First-principles data

Measurements on undoped SnS2 (berndtite, P-3m1) find a band gap of 2.1 eV. At the HISS level, a Te(Sn) center in 2H-tin disulfide (substituted fraction x = 1/9) shows a calculated largest E_g near the Fermi energy of 1.888 eV and a calculated HOMO-LUMO gap of 1.888 eV.

At the r2SCAN level, an Au(Ag) center in AgCu2 [P-3m1] (substituted fraction x = 1/9) shows a density of states N(E) averaged over approximately E_F ± 0.4 eV of 0.284 states/eV per atom.

At the LDA level, a sheet of plumboselite (Pb3SeO5) [Cmc21] (number of layers: 2) shows an electron affinity χ of 2.79 eV.

According to r2SCAN+D3(BJ), Ti3MoS4Se2Te2 [Cm] has a calculated density of 4.960 g/cc, a mean nearest-neighbour (NN) spacing of 2.476 angstrom, an a-axis length of 11.91 angstrom, a b of 6.782 angstrom, a lattice parameter c of 7.525 angstrom and a lattice parameter β (conventional cell) of 120.7 °.

According to r2SCAN, MgO (magnesium oxide) [Ibam] has an a-axis length of 6.083 angstrom, a b of 21.39 angstrom and a lattice parameter c of 4.167 angstrom.

At the HSE06 level, Mg2Au4AgAl [R-3m] shows a density of states N(E) averaged over approximately E_F ± 0.2 eV of 0.221 states/eV per atom.

At the PBEsol level, the (10-10) surface plane of Ru2Ir [P-3m1] (4.7 Å thick film) shows a surface energy per unit area of 3.10 J/m².

At the r2SCAN level, Ca substituting for Na (site 1 of 2) in Na2AgPbCl6 [R3] (1 in 8) shows a substitution energy E_sub of -3.73 eV.

At the HSE06 level, the (001) surface plane of CaMnF6 [Fm-3m] (8.1 Å thick film) shows a highest spin magnetic moment among all atomic sites of 2.858 Bohr magnetons.

According to r2SCAN, Y3LuSi4 [Cm] has a V/N of 21.4 Å^3/atom.

At the GLLB-SC level, GaB3N3P [P3m1] shows an average electron effective mass of 0.38 m₀.

At the r2SCAN level, VGe2 (vanadium digermanide) [I4/mmm] shows a calculated electronic band gap of 0.00 eV.

At the r2SCAN level, a Rh(Co) center (11-fold site) in FeCo2Ge2 [Pmma] (substituted fraction x = 1/12) shows an a-axis length of 4.991 angstrom, a b of 3.810 angstrom, a lattice parameter c of 6.770 angstrom, a ⟨d⟩ from the doped site to its 11 NNs of 2.571 angstrom and a volume change per atom of 1.593 %.

According to r2SCAN, the (0001) surface plane of Ag3ZnIn3 [P63/mmc] (8.9 Å thick film) has a mean nearest-neighbour (NN) spacing of 2.761 angstrom, a film thickness (nucleus to nucleus) of 6.823 angstrom and a shortest interatomic distance d_min of 2.696 angstrom.

At the HSE06 level, the (001) surface plane of Ru4Ni [Immm] (19.6 Å thick film) shows an E_vac − E_F of 4.39 eV.

According to GAM, the (100) surface plane of Sr5Se4Te [I4/m] (5.0 Å thick film) has a calculated minimum direct band gap of 2.090 eV.

At the LDA level, a (001) film of CuSn2 (about 12 Å thick, with In for the outermost Sn) shows an E_vac − E_F of 4.29 eV.

According to r2SCAN, the (001) surface plane of δ-NbNi3 (4.5 Å thick film) has a mean nearest-neighbour (NN) spacing of 2.448 angstrom, a film thickness (nucleus to nucleus) of 2.709 angstrom and a shortest interatomic distance d_min of 2.433 angstrom.

According to TASK, Ba2ZrMnO6 [Fm-3m] (remark: not the ground state) has a net magnetic moment μ of 0.30 μB per atom.

According to HSE06, a (100) film of Sr4Sb2N (with a thickness of about 10 Å, orientation given in the ordered crystal's own axes) has a density of states N(E) averaged over approximately E_F ± 0.2 eV of 0.918 states/eV per atom.

At the r2SCAN level, the (010) surface plane of TaMoSi [Ima2] (6.0 Å thick film) shows a density of states N(E) averaged over approximately E_F ± 0.2 eV of 0.706 states/eV per atom.

According to BLYP, the (100) surface plane of ZrWCoSi2 [I-4m2] (5.6 Å thick film) (remark: doubtful: it includes the strain energy of another functional's geometry) has a surface energy per unit area of 1.47 J/m².

At the r2SCAN level, a neutral As vacancy in Co3AsO8 [R-3m] (48-atom cell) shows an average outward displacement of the defect's nearest neighbors of 0.161 angstrom and a max. displacement of host atoms of 0.203 angstrom.

According to r2SCAN+D3(BJ), a sheet of Hf2SnSe6 [C2/m] (1 layer) has an enthalpy of formation of -1.07 eV per atom.